monoclinic N2H8MnSO4F3 (space group #14) by r2SCAN+U+rVV10 => net magnetic moment μ 0.00 μB/atom
Zr10MnSb5 (space group I422) by r2SCAN => net magnetic moment μ 0.00 μB/atom
La2MnTiS6 (space group P21/c) by r2SCAN => net magnetic moment μ 0.00 μB/atom
LaVS3 (space group Pnma) by r2SCAN => net magnetic moment μ 0.40 μB/atom
tetragonal AlNi6Hf (space group #123) by r2SCAN => net magnetic moment μ 0.07 μB/atom
orthorhombic ScUPo3 (space group #63) by r2SCAN+rVV10 => net magnetic moment μ 0.60 μB/atom
monoclinic PuBi2YO8 (space group #12) by r2SCAN => net magnetic moment μ 0.00 μB/atom
Ti5NbSn3 (space group P63/mcm) by r2SCAN => net magnetic moment μ 0.00 μB/atom
ScZrCo2 (space group P4/mmm) by r2SCAN => net magnetic moment μ 0.30 μB/atom
rhombohedral CuAg3F8 (space group #166) by r2SCAN => net magnetic moment μ 0.00 μB/atom
cubic CrMn2Si (space group #225) by r2SCAN => net magnetic moment μ 0.97 μB/atom
HgCrCl2 (space group C2/m) by r2SCAN+U+rVV10 => net magnetic moment μ 0.00 μB/atom
orthorhombic V4Y3EuO16 (space group #21) by r2SCAN => net magnetic moment μ 0.25 μB/atom
orthorhombic Zr3B4 (space group #71) by r2SCAN => net magnetic moment μ 0.03 μB/atom
monoclinic Pt3Rh3V2 (space group #6) by r2SCAN => net magnetic moment μ 0.01 μB/atom
hexagonal PdCrP (space group #189) by r2SCAN => net magnetic moment μ 1.06 μB/atom